Computed values

O8 P1 Sc2 V1 (#119), 1 + 1 superlattice by OFR2 -> electron band mass 1.58 m₀
Co2 Ir1 Mo4 Rh1 (#123), 1 + 1 superlattice by r2SCAN+rVV10 -> volume per atom 13.6 Å³ per atom
molybdenum phosphide (MoP) (#62) by r2SCAN meta-GGA -> lattice parameter a 5.719 Å, b lattice parameter 3.252 Å, lattice parameter c 6.246 Å, calculated density 7.257 g/cc, ⟨dNN⟩ 2.455 Å, average nearest-neighbor distance around P (CN = 8) 2.577 Å [lab value: MoP (P-6m2): density = 7.271 g/cm³ (X-ray)]
Ba1 Ca1 Cu1 Li1 O4 (#47), 1 + 1 superlattice by DFT (PBEsol) -> volume per atom 13.1 Å³ per atom
Mg2YSiGe (Cmmm), 1 + 1 superlattice by PET-OMat-S (machine-learned potential) -> K0 63 GPa
Pd1 Se1 Te1 (#164), 2 + 2 superlattice by r2SCAN+D3(BJ) -> electronic density of states near the Fermi level (within about 0.4 eV) 0.423 states/eV per atom
BaHOBr (P63mc) by r2SCAN meta-GGA (remark: doubtful: two programs disagree under PBEsol) -> hole effective mass (harmonic mean over directions) 1.997 m₀
Pb1 S2 Sn2 Te1 (#36) by r2SCAN meta-GGA -> ΔEf -0.42 eV/atom
Ag2 In1 S4 Sc1 (#17), 2 + 2 superlattice by PBE0 -> calculated band gap Eg 3.07 eV
Sc6SiGeS4 (Pmmn), 2 + 2 superlattice by DFT-LDA (remark: doubtful: it includes the strain energy of another functional's geometry) -> ΔEf -1.76 eV/atom
ordered TaMo1.5W1.5 (#59), 2 + 2 superlattice by EAM (force field) -> Voigt–Reuss–Hill shear modulus 117.7 GPa, VRH-averaged elastic modulus E 306.6 GPa, polycrystalline Poisson's ratio ν (Hill average) 0.303, speed of sound (longitudinal, polycrystalline) 5.209 km/s, transverse sound velocity vt of the polycrystalline aggregate 2.770 km/s, elastic Debye temperature θD 363.8 K
Hf3Zr3N2 (R32), 1 + 1 superlattice by SevenNet-l3i5 (machine-learned potential) -> volume per atom 18.0 Å³ per atom
Al1 Hf3 (#59) by DFT-LDA -> electronic density of states near the Fermi level (within about 0.4 eV) 0.836 states/eV per atom
Co1 Si1 V1 (#194) by PET-OMat-S (machine-learned potential) -> C44 41.72 GPa, highest zone-center phonon frequency of the computed cell 374.3 cm-1, polycrystalline Poisson's ratio ν (Hill average) 0.360, speed of sound (longitudinal, polycrystalline) 6.608 km/s, transverse sound velocity vt of the polycrystalline aggregate 3.093 km/s, elastic Debye temperature θD 455.0 K
Ge1 Ni2 Si1 Ti1 (#123), 2 + 2 superlattice by r2SCAN meta-GGA -> ΔEf -0.52 eV/atom
TiGaRuIr (R-3m), 2 + 2 superlattice by vdW-DF2 -> calculated band gap Eg 0.34 eV
In1 K2 O4 Sc1 (#187), 2 + 2 superlattice by DFT-LDA -> electron band mass 0.48 m₀
N2 Sr1 Zr1 (#166) by DFT (PBEsol) -> volume per atom 14.2 Å³ per atom
As1 B1 Ge2 (#122) by HSE06 hybrid DFT -> calculated band gap Eg 0.66 eV
Hg5 S2 Te4 Zn1 (#156) by WC (remark: doubtful: it includes the strain energy of another functional's geometry) -> ΔEf -0.20 eV/atom
HfZrCu2SnSiP2 (Pmm2), 1 + 1 superlattice by HSE06 hybrid DFT -> electronic density of states near the Fermi level (within about 0.4 eV) 0.132 states/eV per atom
Gd2BiO2 (I4/mmm) by DFT (PBEsol) -> magnetization M 2.79 μ_B/atom
Ba1 Ni1 Sn1 (#12) by SevenNet-0 (machine-learned potential) -> K0 34 GPa
Ba3 S1 Se1 Te1 (#13), 2 + 2 superlattice by WC -> hole effective mass (harmonic mean over directions) 0.415 m₀